Cd3NbAu4 [P4/mmm]
functional: PET-MAD-S 1.6 (machine-learned potential)
bulk modulus B0: 110 GPa

MgY [Pm-3m], on the lattice of MgLa
functional: DFT-PBEsol
remark: doubtful
Voigt-Reuss-Hill Poisson ratio ν_VRH: 0.231

Hg2Mg2SSe3 [P3m1]
functional: DFT-PBEsol
calculated bandgap energy: 0.29 eV

CuAu2Sb [Pmmm]
functional: DFT-PBEsol
remark: doubtful
mean density of states in a window of roughly ±0.2 eV centred on EF: 0.383 states/eV per atom
Fermi velocity averaged over the Fermi surface: 9.362 10⁵ m/s

FeCo6Ge [P-6m2]
functional: MS-PBEl
calculated bandgap energy: 0.00 eV

Cs2Rb2Mg4Sb3As [I4mm]
functional: HISS
calculated lowest direct bandgap: 1.924 eV
harmonic average of the effective mass of holes over crystal directions: 0.527 m₀
modulus of rigidity (Hill average): 13.47 GPa
Young's modulus E in the Hill approximation: 33.01 GPa
elastic constant C11: 53.47 GPa
elastic constant C12: 7.22 GPa

C6H12N2Te4 [P-1]
functional: r2SCAN+rVV10
median energy of optical transitions: 4.127 eV

Ag7Al2 [P-3m1]
functional: DFT-PBEsol
heat of formation: -0.06 eV atom⁻¹

Cu2MgSiSSe3 [Cm]
functional: DFT (r2SCAN)
heat of formation: -0.69 eV atom⁻¹

CrB-type niobium monoboride, -1% strain applied along the [100] axis
functional: DFT (r2SCAN)
calculated bandgap energy: 0.00 eV
experimental value: unstrained NbB (B_f, Cmcm): band gap = 0 eV (a metal, no gap)

IrGa2 [Fm-3m]
functional: rev-vdW-DF2
remark: doubtful: it includes the strain energy of another functional's geometry
heat of formation: -0.29 eV atom⁻¹

Mo2ReSSe5 [Cm]
functional: rev-vdW-DF2
calculated bandgap energy: 0.00 eV